| formula | symmetry | case | theory | remark | result |
|---|---|---|---|---|---|
| 4H-SiC | P63mc | N on C's site next to interstitial F, 4H polytype, charge +1, spin 1/2, on the quasi-cubic site of C, about Cs symmetry, nucleus: F with 2 Si at 1.63 to 2.00 Å, part of the defect, 1.95 Å from the atom with the most spin | r2SCAN on HSE06 geometries | this charge is never the stable one; in a test radical the isotropic part was over 25% off the all-electron value | isotropic ¹⁹F hyperfine coupling a 521 MHz; axial ¹⁹F hyperfine coupling b (A∥ = a + 2b) 165 MHz |
| monoclinic hafnia | P2_1/c, No. 14 | interstitial nitrogen atom neighboring a fluorine substitutional on oxygen (N_i–F_O), charge +1, spin 1/2, on the O site with 3 Hf at a mean 2.08 Å, about C1 symmetry, nucleus: F with 3 Hf at 2.15 to 2.26 Å and 1 O at 2.45 Å, part of the defect, 2.54 Å from the atom with the most spin | DD-PBE0 on HSE06 geometries | this charge is never the stable one | isotropic ¹⁹F hyperfine coupling a 1.11 MHz; axial ¹⁹F hyperfine coupling b (A∥ = a + 2b) 6.41 MHz; net spin on the atom (in its Voronoi cell) 0.002 electrons |